DFT results

Compound  Symmetry  Case  Method  Result
(110)-oriented chalcopyrite magnesium germanium diarsenide surface  -  -  the study of adsorption in HSE06 (starting from r2SCAN+rVV10's structures)  HSE06 adsorption energy of H2O -1.22 eV
Sr2GaSbO6  I4/m  (100) surface  the study of adsorption in HSE06 (starting from r2SCAN's structures)  HSE06 adsorption energy of H2O -0.83 eV
(100)-oriented zircon-type lutetium vanadate surface  -  slab: large  the study of adsorption in HSE06 (starting from r2SCAN's structures)  HSE06 adsorption energy of H2O -0.77 eV
(100)-oriented murdochite-type Ni6MnO8 surface  -  -  the study of adsorption in HSE06 (starting from r2SCAN's structures)  HSE06 adsorption energy of H2O -0.46 eV
Sr2B2O5  P21/c  (001) surface  the study of adsorption in HSE06 (starting from r2SCAN's structures)  HSE06 adsorption energy of H2O -0.59 eV; HSE06 adsorption energy of NH3 -0.46 eV; E_ads(H2O) − E_ads(NH3) (HSE06) -0.13 eV
(010)-oriented M'-lutetium orthotantalate surface  -  -  the study of adsorption in HSE06 (starting from r2SCAN's structures)  HSE06 adsorption energy of H2O -0.84 eV; HSE06 adsorption energy of NH3 -0.83 eV; E_ads(H2O) − E_ads(NH3) (HSE06) -0.01 eV
Sc6WO12  R-3  (0001) surface  the study of adsorption in HSE06 (starting from r2SCAN's structures)  HSE06 adsorption energy of H2O -0.71 eV; HSE06 adsorption energy of NH3 -0.69 eV; E_ads(H2O) − E_ads(NH3) (HSE06) -0.03 eV
NiSnO3  R-3  (0001) surface, slab: large  the study of adsorption in HSE06 (starting from r2SCAN's structures)  HSE06 adsorption energy of H2O -0.68 eV
α-Mg2V2O7  P21/c  (010) surface  the study of adsorption in HSE06 (starting from r2SCAN's structures)  HSE06 adsorption energy of H2O -0.86 eV; HSE06 adsorption energy of NH3 -0.93 eV; E_ads(H2O) − E_ads(NH3) (HSE06) 0.06 eV
CdZn2O3  Cc  (010) surface  the study of adsorption in HSE06 (starting from r2SCAN's structures)  HSE06 adsorption energy of H2O -1.18 eV; HSE06 adsorption energy of NH3 -1.16 eV; E_ads(H2O) − E_ads(NH3) (HSE06) -0.03 eV
gurimite (barium orthovanadate)  -  (0001) slab  the study of adsorption in HSE06 (starting from r2SCAN's structures)  HSE06 adsorption energy of H2O -0.69 eV
(31-2)-oriented ordered Mg0.8Zn0.2O surface  No. 12  -  the study of adsorption in HSE06 (starting from r2SCAN's structures)  HSE06 adsorption energy of H2O -0.49 eV; HSE06 adsorption energy of NH3 -0.45 eV; E_ads(H2O) − E_ads(NH3) (HSE06) -0.04 eV
(110)-oriented chalcopyrite magnesium silicon arsenide surface  -  -  the study of adsorption in HSE06 (starting from r2SCAN+rVV10's structures)  HSE06 adsorption energy of H2O -1.23 eV
(100)-oriented Fe2Ge3O8 surface  No. 12  -  the study of adsorption in HSE06 (starting from r2SCAN's structures)  HSE06 adsorption energy of H2O -0.68 eV; HSE06 adsorption energy of NH3 -0.90 eV; E_ads(H2O) − E_ads(NH3) (HSE06) 0.22 eV
MgNi4O8  R-3m  (0001) surface, slab: large  the study of adsorption in HSE06 (starting from r2SCAN's structures)  HSE06 adsorption energy of H2O -1.56 eV